Simulation summary

According to DFT-r2SCAN, a neutral antimony self-interstitial in Ba₅Sb₃ (P6₃/mcm, hexagonal) (32-atom cell) has a density of states within about 0.4 eV of the Fermi level of 0.244 states/eV per atom. According to PET-OMat-S (machine-learned potential), Pt7Ni2 (P-31m) has a bulk modulus of 225 GPa.